First-principles data

At the PBEsol ΔSCF on r2SCAN+rVV10 geometries level, a surface Ge atom (bonded to 3 Ge, and to S of the adsorbate; 0.7 Å below the adsorbate-free surface's top heavy atom) beside intact adsorbed H2S on clean Ge(100)-p(2×2) surface with asymmetric dimers (at a coverage of 0.78/nm²) (remark: its lab check passed, but had no case like this; a 3p hole stands in for the 3d one) shows a core-level Ge 3d5/2 binding energy (from the vacuum level of the adsorbate-free surface, calibrated to one measured line) of 34.15 eV and a core-level Ge 3d5/2 binding-energy shift (relative to the substrate's own line) of 0.32 eV. At the r2SCAN ΔSCF on r2SCAN+rVV10 geometries level, a surface Ge atom (bonded to H and 3 Si; 0.4 Å below the adsorbate-free surface's top heavy atom) beside reacted HBr (split into Br (on Si) and H (on Ge)) on bare Si0.5Ge0.5(100), with buckled dimers (p(2×2)) (coverage 0.82 per nm²) (remark: its lab check passed, but had no case like this; one random arrangement of the alloy; a 3p hole stands in for the 3d one; other products may be lower) shows a core-level Ge 3d5/2 binding energy (from the vacuum level of the adsorbate-free surface, calibrated to one measured line) of 34.18 eV, a core-level Ge 3d5/2 binding-energy shift (relative to the substrate's own line) of 0.26 eV, an initial-state part of the Ge 3d5/2 shift (relative to the substrate's own line) of 0.06 eV and a final-state (screening) part of the Ge 3d5/2 shift (relative to the substrate's own line) of 0.20 eV.